DFT results

Compound; Symmetry; Case; Method; Vacuum work function [eV]
Ti3P; I-4; (001) surface; r2SCAN meta-GGA; 3.9
TmNi2RuBe2; Cmmm; (100) surface, no spin; DFT-LDA; 4.5